Computed values

When the H interstitial at the a-SiO2/a-InGaZnO4 interface, structural model 2 (depth of 0.6 Å in amorphous InGaZnO4 from interface 1, 1 O neighbor(s) in charge state +1, 1 In and 1 Zn neighbor(s) in charge state -1) is calculated with TASK (remark: one site in one model; the glass itself may hold the carrier; includes a wider rearrangement of the stack; the same calculation in HSE06 missed its lab check), the (+1/-1) charge transition level above the VBM of amorphous InGaZnO4 is 2.33 eV.